Computed values

With DFT (PBE), we obtain for the NbRu2Al (110) surface in #123 (4.4 Å film) a ⟨dNN⟩ of 2.579 Å, a distance between the top and bottom atomic planes of the slab of 2.317 Å and a shortest interatomic contact of 2.571 Å. With DFT (PBEsol), we obtain for the SnSi4C3Ge2 (11-20) surface in #156 (3.5 Å film) a ⟨dNN⟩ of 1.932 Å, a distance between the top and bottom atomic planes of the slab of 3.046 Å and a shortest interatomic contact of 1.767 Å. With r2SCAN meta-GGA, we obtain for the ordered Hf0.5Zr0.5O2 (010) surface in #59 (5.4 Å film) a ⟨dNN⟩ of 2.063 Å, a distance between the top and bottom atomic planes of the slab of 3.802 Å and a shortest interatomic contact of 2.022 Å. Calculations on the (101) surface of Zn2GeS4 in I-42m (14.0 Å film) with DFT-LDA yield a ⟨dNN⟩ of 2.220 Å, a distance between the top and bottom atomic planes of the slab of 12.98 Å and a shortest interatomic contact of 2.158 Å.